1. ordered CdSi₀.₂₅Ge₀.₇₅PAs [P1]: r2SCAN meta-GGA hole mass (harmonic mean over directions) 0.148 m_e, energy of mixing from CdSiPAs and CdGePAs in the Cc structure 0.710 meV/atom
2. ordered Hg₀.₂₅Zn₀.₇₅S₀.₂₅Te₀.₇₅ [Amm2]: mBEEF hole mass (harmonic mean over directions) 0.165 m_e
3. Ga₂Al₂BP₅ [Cm]: SCAN hole mass (harmonic mean over directions) 0.290 m_e, median energy of the optical transitions 5.123 eV
4. LiBa₂AgP₂ [P-6m2]: DFT (PBEsol) hole mass (harmonic mean over directions) 0.160 m_e, shear modulus (Hill average) 34.03 GPa, Young's modulus (Hill average) 83.51 GPa, elastic constant C11 107.7 GPa, elastic constant C12 29.15 GPa
5. ordered BaSe₀.₂₅Te₀.₇₅ [Cmmm]: AM05 hole mass (harmonic mean over directions) 0.385 m_e, shear modulus (Hill average) 19.55 GPa, Young's modulus (Hill average) 49.03 GPa, Poisson's ratio (Hill average) 0.254, longitudinal speed of sound in a polycrystal 3.400 km/s, transverse speed of sound in a polycrystal 1.952 km/s
6. MoSSe [Pnnm], ultrathin sheet, 1 layer: r2SCAN+D3(BJ) hole mass (harmonic mean over directions) 0.572 m_e
7. ordered Cd₀.₂₅Hg₀.₂₅Zn₀.₅S [I-4]: rMS-RPBEl hole mass (harmonic mean over directions) 0.312 m_e
8. ordered GaSe₀.₅S₀.₅ [P2/m]: DFT-LDA hole mass (harmonic mean over directions) 0.255 m_e
9. BeTl₂SiTe₄ [I-42m]: MS0 hole mass (harmonic mean over directions) 0.500 m_e
10. ZrBrCl [P2₁/m], ultrathin sheet, 2 layers: r2SCAN+D3(BJ)-ATM hole mass (harmonic mean over directions) 0.916 m_e
11. CsICl₆ [R-3m]: SCAN hole mass (harmonic mean over directions) 1.046 m_e
12. Ag₂HgBr₄ [I-42m]: TASK hole mass (harmonic mean over directions) 1.003 m_e
13. MgCuAgI₄ [I-4]: OFR2 hole mass (harmonic mean over directions) 0.820 m_e
14. ZnCd3Hg2S4Se2 [P1]: mTASK hole mass (harmonic mean over directions) 0.360 m_e
15. cubic K2SiF6 [Fm-3m]: DFT-LDA (remark: doubtful) hole mass (harmonic mean over directions) 4.309 m_e
16. CrSbSe [P2₁3]: r2SCAN meta-GGA hole mass (harmonic mean over directions) 0.530 m_e, largest spin moment on one atom 3.160 μB
17. Cd4ZnSTe4 [Imm2]: vdW-DF3-opt1 hole mass (harmonic mean over directions) 0.145 m_e
18. ordered Hf₀.₅Zr₀.₂₅Ti₀.₂₅Se₂ [C2/m], ultrathin sheet, 2 layers: rVV10 hole mass (harmonic mean over directions) 0.261 m_e
19. cubic perovskite RbPbBr₃: r2SCAN meta-GGA hole mass (harmonic mean over directions) 0.172 m_e
20. GaAl4P2As3 [I-4m2]: r2SCAN+rVV10 hole mass (harmonic mean over directions) 0.276 m_e
21. Zn₆TeS₅ [P31m]: DFT (PBEsol) hole mass (harmonic mean over directions) 0.387 m_e, energy of mixing from ZnTe and ZnS in the P63mc structure 24.82 meV/atom
22. ordered Cs₂AuCuTe₀.₅SeS₀.₅ [P1]: vdW-DF-cx (remark: doubtful) hole mass (harmonic mean over directions) 0.482 m_e
23. RbKMg₂BiSb [Imm2]: WC (remark: doubtful) hole mass (harmonic mean over directions) 0.460 m_e
24. InGa₅Se₅S [Cm]: rVV10 hole mass (harmonic mean over directions) 0.108 m_e
25. ordered NaLiMg₀.₅Zn₀.₅Te₂ [Cm]: DFT-LDA hole mass (harmonic mean over directions) 0.468 m_e
26. Ag₃TaSSe₃ [R3m]: DFT (PBEsol) hole mass (harmonic mean over directions) 0.621 m_e, shear modulus (Hill average) 12.65 GPa, Young's modulus (Hill average) 32.74 GPa, elastic constant C11 41.06 GPa, elastic constant C12 15.55 GPa, elastic constant C13 21.34 GPa
27. BeCd₂O₃ [Cmc2₁]: r2SCAN+D3(BJ)-ATM hole mass (harmonic mean over directions) 1.360 m_e
28. In₃GaAl₈As₁₂ [Cm]: PBEsol+D3(BJ) hole mass (harmonic mean over directions) 0.201 m_e
29. ordered Cd₀.₅Hg₀.₅Te [P2₁/c]: DFT-LDA hole mass (harmonic mean over directions) 0.249 m_e
30. SrMg3C8 [Cm]: DFT (PBEsol) (remark: doubtful) hole mass (harmonic mean over directions) 5.679 m_e
31. SrIn₂I₄ [C2/m]: r2SCAN-L (remark: doubtful) hole mass (harmonic mean over directions) 1.839 m_e
32. SrCa₅O₆ [C2/m]: DFT (PBEsol) hole mass (harmonic mean over directions) 0.816 m_e